{"formula": "P63/mmc Hf(0001) on P63/mmc LiO(0001)", "xc": "r²SCAN+rVV10 with HSE06 band edges", "remark": "this method failed a lab check: a barrier's change between two metals on one substrate", "n-SBH [eV]": 3.31, "p-SBH [eV]": 1.05}
{"formula": "CaAl2 on an AlN(0001) substrate", "xc": "r²SCAN with HSE06 band edges", "remark": "this method failed its lab check", "n-SBH [eV]": 2.16, "p-SBH [eV]": 3.45}
{"formula": "Pt3Ga on an InAlAs2(001) substrate", "xc": "r²SCAN with HSE06 band edges", "remark": "this method failed its lab check", "n-SBH [eV]": 0.75, "p-SBH [eV]": 0.61}
{"formula": "Rh2Ge on a CdSe(0001) substrate", "xc": "r²SCAN with HSE06 band edges", "remark": "this method failed a lab check: a barrier's change between two contacts on one III–V crystal; this method failed a lab check: a barrier's change between two nitrides or other such compounds on Si or Ge", "n-SBH [eV]": -0.15, "p-SBH [eV]": 1.56}
{"formula": "tungsten replacing titanium at the interface of C54 TiSi2(010) on Si(001)", "case": "impurity sheet density 1.35×10¹⁴ cm⁻²", "xc": "hybrid DFT (HSE06)", "remark": "an idealized interface; the same calculation in r2SCAN failed its lab check", "barrier height for electrons (ΦB,n) [eV]": 0.42, "Schottky barrier height for holes [eV]": 0.73}
{"formula": "Rh(111) on Si3N4(0001) (β-silicon nitride structure)", "xc": "r²SCAN+rVV10 with HSE06 band edges", "n-SBH [eV]": 4.04}
{"formula": "Pd(110) (Fm-3m)/SnO2(110) (P4_2/mnm) Schottky contact", "xc": "r²SCAN+rVV10 with HSE06 band edges", "remark": "this method failed a lab check: a barrier's change between two metals on one substrate", "n-SBH [eV]": 0.02, "p-SBH [eV]": 2.83}
{"formula": "Ta2Ni on a Si(111) substrate", "xc": "r²SCAN with HSE06 band edges", "remark": "this method failed its lab check", "n-SBH [eV]": 0.56, "p-SBH [eV]": 0.56}
{"formula": "PtSi(110) contact on Si(111)", "xc": "DFT (r2SCAN)", "remark": "an idealized interface; this method failed its lab check", "barrier height for electrons (ΦB,n) [eV]": 0.39, "Schottky barrier height for holes [eV]": 0.38}
{"formula": "Rh(001)/CaF2(110)", "xc": "r²SCAN+rVV10 with HSE06 band edges", "n-SBH [eV]": 4.48}
{"formula": "MnPt(101) (P4/mmm)/ZnPtF6(01-12) (R-3) Schottky contact", "xc": "r²SCAN+rVV10 with HSE06 band edges", "remark": "this method failed a lab check: a barrier's change between two metals on one substrate", "n-SBH [eV]": 2.24, "p-SBH [eV]": 2.03}
{"formula": "Al0.9Y0.1O1.5/ML MoS2 stack", "xc": "r²SCAN with hybrid band edges", "remark": "a learned potential made the glass; this method failed its lab check", "conduction-edge offset (barrier for electrons) [eV]": 2.237, "valence-edge offset (barrier for holes) [eV]": 2.722}